{"formula": "Si", "sg": "Fd-3m", "case": "Mo on Si's site at the 90° Shockley partial, Burgers vector 1/6⟨112⟩, line along ⟨110⟩, glide plane (111), core structure: glide set, with the single-period reconstruction, one defect per 15.4 Å of line", "xc": "r2SCAN", "distance between Mo and its closest neighboring atom at the core, charge -1 [Å]": 2.31, "Loewdin partial charge of the molybdenum atom at the dislocation core, for overall defect charge -1 [e]": 0.25, "Hirshfeld moment on the Mo atom at the dislocation core (q = -1) [Bohr magnetons]": 0.78, "distance from the dislocation core center to the most stable site, q = -1 [Å]": 1.7, "excess Voronoi cell volume in the defect-free core at its preferred segregation site (charge state -1) [%]": 1.1}